Compound, Space group, System, Functional, Remark, Result, measured
InSc, P4/mmm, -, HSE06, -, density of states within about 0.4 eV of the Fermi level 0.623 states/eV per atom, -
PtIr2Sc4, R-3m, "neutral Ir vacancy (V_Ir), 28-atom cell", mTASK, -, density of states within about 0.4 eV of the Fermi level 0.449 states/eV per atom, -
rutile VO2, -, -, PBEsol, -, density of states within about 0.4 eV of the Fermi level 0.548 states/eV per atom; spin polarisation near the Fermi level 69.05 %; largest spin moment on one atom 1.015 μB, -
BiLa2O2, I4/mmm, "Nb at the Bi position (Nb_Bi), 1 in 5", PBEsol, -, density of states within about 0.4 eV of the Fermi level 0.386 states/eV per atom, -
TiNi6Ge, P4/mmm, "neutral Ge vacancy, 32-atom cell", r2SCAN+rVV10, -, density of states within about 0.4 eV of the Fermi level 0.780 states/eV per atom, -
SnNbTi2, P4/mmm, "Hf at the Ti position (Hf_Ti), 1 in 16", OFR2, -, density of states within about 0.4 eV of the Fermi level 0.892 states/eV per atom, -
Sc2NbZn, P4/mmm, "Mo substituting for Nb, 1 in 8", HSE06, "doubtful: the average over energy may be far from the value at the Fermi level itself, and can even change the other way", density of states within about 0.4 eV of the Fermi level 0.612 states/eV per atom, -
Fe3Si, Fm-3m, -, r2SCAN, -, density of states within about 0.4 eV of the Fermi level 0.747 states/eV per atom; spin polarisation near the Fermi level -42.79 %; largest spin moment on one atom 2.657 μB, "ordered moment = 2.2 μB (DO3, for Fe, B site)"
Cu6CaAs2, P4/mmm, "neutral As-on-Cu antisite defect (As_Cu) (12-fold site), 36-atom cell", r2SCAN+D4, -, density of states within about 0.4 eV of the Fermi level 0.288 states/eV per atom, -
Sn3TiS6Te2, P3m1, "Cl at the S position (Cl_S) (site 3 of 6), 1 in 24", r2SCAN+D3(BJ), doubtful, density of states within about 0.4 eV of the Fermi level 0.327 states/eV per atom, -
NbLaSi3, P63/mmc, "neutral Nb vacancy (V_Nb), 30-atom cell", r2SCAN, -, density of states within about 0.4 eV of the Fermi level 0.398 states/eV per atom, -
AlZn7, P-6m2, -, HISS, -, density of states within about 0.4 eV of the Fermi level 0.171 states/eV per atom, -